[DFT-LDA] Cu4Al4RhAg [P4/m, tetragonal] (remark: doubtful: the cell and its end members may not have kept one structure): energy of mixing ΔE_mix (reference states: RhAl2Cu2 and AgAl2Cu2, both in space group P4/m) = -92.83 meV/atom